We ran r²SCAN+rVV10 on a free-standing (011) film of 8 cation layers cut from polar orthorhombic (Pca21) HfO2 (polar axis c, with 4 H2O taken up on each face per 37 Å² cell) (remark: not checked against measurements) and found that its average nearest-neighbour bond length in cation plane 1 starting from the polarisation's positive face is 2.117 angstrom, its average nearest-neighbour bond length in cation plane 2 starting from the polarisation's positive face is 2.129 angstrom, its average nearest-neighbour bond length in cation plane 3 starting from the polarisation's positive face is 2.120 angstrom, its average nearest-neighbour bond length in cation plane 4 starting from the polarisation's positive face is 2.118 angstrom, its average nearest-neighbour bond length in cation plane 5 starting from the polarisation's positive face is 2.116 angstrom and its average nearest-neighbour bond length in cation plane 6 starting from the polarisation's positive face is 2.122 angstrom.